DFT results

DFT-PBEsol run on Ti₂NbTa₂C₅ [R3m], uniaxial strain ε = -0.75% along [0001] finished: DOS within ~0.2 eV of EF = 0.321 states/eV per atom, energy relative to the unstrained structure = 0.876 meV per atom, axial stress under uniaxial loading (tensile positive) = -3.490 GPa
MS2 run on PtPb₄ [Ccce] finished: DOS within ~0.2 eV of EF = 0.374 states/eV per atom
LAK run on Zr₄Al₃ [P6/mmm], (0001) in-plane biaxial strain of +2.4% finished: DOS within ~0.2 eV of EF = 0.394 states/eV per atom
DFT-r2SCAN run on CaVSi [P4/nmm], with the lattice vectors of CaMnSi finished: DOS within ~0.2 eV of EF = 0.692 states/eV per atom
DFT-PBEsol run on LiNa₂H₆ [P6̄2m] finished: DOS within ~0.2 eV of EF = 0.256 states/eV per atom
TPSS run on WMoCo₆ [P6̄m2] finished: DOS within ~0.2 eV of EF = 0.649 states/eV per atom, spin polarisation near the Fermi level = -15.96 %, highest spin magnetic moment among all atomic sites = 0.408 Bohr magnetons
LDA+U run on SrMn₂O₃ [Cmmm] finished: DOS within ~0.2 eV of EF = 0.290 states/eV per atom, spin polarisation near the Fermi level = -19.71 %, highest spin magnetic moment among all atomic sites = 4.137 Bohr magnetons
DFT (LDA) run on rock salt carborundum finished: DOS within ~0.2 eV of EF = 0.153 states/eV per atom, average Fermi velocity = 5.082 10⁵ m/s